compound; space group; functional; interband contribution to ε2 at 0.5 eV; interband contribution to ε2 at 0.75 eV; interband contribution to ε2 at 1 eV; interband contribution to ε2 at 1.25 eV; interband contribution to ε2 at 1.5 eV; interband contribution to ε2 at 2 eV
InIr2Ba2; Immm; r2SCAN meta-GGA; 25; 23; 25; 21; 15; 16
SnIn2PtBa; I4mm; r2SCAN meta-GGA; 33; 26; 20; 20; 20; 19